Compound	Space group	System	Theory	Result
Ag3As2AuCsRb	Cm	-	GGA-PBEsol	hole mass (harmonic mean over directions) 0.277 m_e; shear modulus (Hill average) 5.85 GPa; Young's modulus (Hill average) 16.48 GPa; Poisson's ratio (Hill average) 0.407; longitudinal speed of sound in a polycrystal 2.587 km/s
Li3SbS4 (lithium thioantimonate)	P-43m	+1% biaxial strain parallel to (001)	MACE-MPA-0 (machine-learned potential)	energy relative to the unstrained cell 0.579 meV/atom; mean in-plane stress, positive in tension 0.408 GPa